Within HSE06 on r2SCAN geometries, an O atom (bonded to 1 In and 2 Ga; to 1 In, 2 Ga and 1 Zn without the defect; 2.73 Å from the defect) at an O vacancy holding one H (charge -1; as H on metal; the missing O was bonded to 2 In and 2 Zn; nearest metals Zn at 1.8 Å, In at 2.1 Å, Zn at 2.1 Å, In at 2.4 Å and Ga at 3.3 Å) in amorphous InGaZnO4 (cooled at 270 K/ps) (remark: such values missed their lab check; a learned potential made the glass; it may ionize in a larger cell; metals trap two of the electrons, and in HSE06 such forms are almost never as stable as charge +1) is found to have a quadrupole coupling C_Q of ¹⁷O of 3.92 MHz.